DFT results

* AgMg(110) on CaF2(111) (fluorite structure): r2SCAN+rVV10 with HSE06 band edges Schottky barrier Φn 2.30 eV
* c-BN(110)/NiAl interface: r2SCAN with HSE06 band edges (remark: this method failed its lab check) Schottky barrier Φn 2.78 eV, Schottky barrier Φp 3.01 eV
* AlGaAs2(001)/PdCu interface: r2SCAN with HSE06 band edges (remark: this method failed its lab check) Schottky barrier Φn 0.93 eV, Schottky barrier Φp 0.81 eV
* CaAu5 on Ge(001): r2SCAN with HSE06 band edges (remark: this method failed its lab check) Schottky barrier Φn 0.40 eV, Schottky barrier Φp 0.25 eV
* P21/m MoTe2(001) on P42/mmc PtS(100): r2SCAN+rVV10 with HSE06 band edges (remark: this method failed a lab check: a barrier's change between two metals on one substrate) Schottky barrier Φn 1.32 eV, Schottky barrier Φp 0.24 eV
* Sc2C(0001)/MgNb2O6(100): r2SCAN+rVV10 with HSE06 band edges (remark: this method failed a lab check: a barrier's change between two metals on one substrate) Schottky barrier Φn 0.81 eV, Schottky barrier Φp 4.38 eV
* Ta2N(10-10)/MgNb2O6(110): r2SCAN+rVV10 with HSE06 band edges (remark: this method failed a lab check: a barrier's change between two metals on one substrate) Schottky barrier Φn 0.62 eV, Schottky barrier Φp 4.56 eV
* Si(001)/Ru2Si interface, with interfacial Be: r2SCAN with HSE06 band edges (remark: this method failed its lab check) Schottky barrier Φn 0.70 eV, Schottky barrier Φp 0.42 eV